{"compound": "Al4PAsSb2", "space_group": "Cm", "system": "(010) surface, 8.3 Å film", "method": "PBEsol", "conduction band minimum below the vacuum level [eV]": 4.31}